First-principles data

wurtzite AlN (P63mc), Ca on Al's site next to Ga on Al's site, charge +1, spin 1, about C1 symmetry, nucleus: Ga with 4 N at 1.92 to 1.95 Å, part of the defect, 1.95 Å from the atom with the most spin
functional: PBEsol on HSE06 geometries
remark: the isotropic part lacks core polarization
isotropic hyperfine parameter a(⁶⁹Ga): -31.5 MHz
anisotropic part (A∥ − a_iso)/2 of the ⁶⁹Ga hyperfine interaction: 1.96 MHz

a 2-atom Pd cluster on Al(111), lowest form found, unreacted with the surface
functional: RPBE
remark: the same calculation in r2SCAN+rVV10 missed its lab check; this method wrongly makes the bulk metal magnetic
formation energy per atom with respect to bulk metal: -0.65 eV